At the hybrid DFT (HSE06) level, a (110)-oriented film of intermetallic HfZrAg2 (about 7 Å thick, with Nb for the outermost Zr) shows a work function Φ of 4.09 eV.